formula  space group  functional  remark  formation energy per atom [eV/atom]  experiment
MgCu2SiS2Se2  Fmm2  HSE  -  -0.76  -
Li2Sc2TiRu3O12  P1  SevenNet-l3i5 (machine-learned potential)  -  -2.04  -
CuAsSe2  Pnma  rVV10  -  -0.10  CuAsSe2 (phase not stated): formation enthalpy = -73.8 kJ/mol, or -0.191 eV/atom (298 K, EMF)
Ba2YS3  C2/m  HSE  doubtful: it includes the strain energy of another functional's geometry  -2.23  -
Zr2WCr3  R-3m  r²SCAN  -  0.12  -
Nb2W2Mo3  C2/m  r2SCAN+SOC  doubtful: it includes the strain energy of another functional's geometry  -0.07  -
Sr2CaGa2P4  P1  r²SCAN  -  -1.04  -
Zr4Ta2C5  C2/m  AM05  doubtful: it includes the strain energy of another functional's geometry  -0.88  -
CaIrFeGe2  I-4m2  PET-OMat-S (machine-learned potential)  -  -0.48  -
Ir2AlGaO8  Imm2  HSE  -  -1.39  -
Cs4Sn2Br3ClI4  C2/m  PET-OMAD-S+D3(BJ) (machine-learned potential)  -  -1.56  -
Ti3Cr5  Im-3m  LDA  doubtful: it includes the strain energy of another functional's geometry  0.08  -